Computed values

- rhombohedral ZrTiN2 (R-3m), at 10 GPa: DFT-PBE volume 10.5 Å³ per atom